Computed values

At the GGA-PBEsol level, CaPb4Se2S3 (space group C2/m) shows a ΔE_f of -0.86 eV/atom.